{"compound": "ordered Mg0.25Zn0.75O", "space_group": "Pmn21", "system": "Mg_{i} diffusion, ion charge: 2, path: the easiest that leads in all three directions", "method": "r2SCAN on a learned potential's paths", "3D migration barrier [eV]": 1.06}
{"compound": "K2RuONI5", "space_group": "Pnma", "system": "vacancy-mediated K self-diffusion, ion charge: 1, path: the easiest that leads in all three directions", "method": "r2SCAN+rVV10 on a learned potential's paths", "3D migration barrier [eV]": 1.20}